Simulation summary

subsurface interstitial O under the Si-terminated MnP-type RhSi(011) surface, axes b < a < c, the most weakly bound atom of an adsorbed layer of 10.1 O atoms/nm² (8 per cell), with the others left on the surface, most stable site up to 2.15 Å deep by BEEF-vdW on rescaled rev-vdW-DF2 geometries (remark: the same calculation in rev-vdW-DF2 missed its lab check on pure metals; the layer reconstructs the surface, and other reconstructions may be lower; a whole plane shifted sideways, so it may depend on the slab's size; metastable, as a structure with a displaced host atom lies lower; reference state: metastable, as a structure with a displaced host atom lies over 1 eV lower) -> energy with respect to surface-adsorbed O 0.45 eV
O occupying a subsurface interstitial site under the tetragonal MoSi2(110) surface with mixed Mo/Si termination, the most weakly bound atom of an adsorbed layer of 9.3 O atoms/nm² (5 per cell), with the others left on the surface, most stable site up to 2.15 Å deep by rev-vdW-DF2 (remark: this method missed its lab check on pure metals; metastable, as a structure with a displaced host atom lies lower) -> energy with respect to surface-adsorbed O 0.81 eV